Calculated properties

L12 AuAg3 (space group Pm-3m), (111) surface, 4.7 Å film / GGA-PBEsol / E_surf: 1.00 J m-2
Cd3 S1 Se1 Te1 (11-20) surface (space group P3m1), 6.5 Å slab / HSE06 / EA: 3.64 eV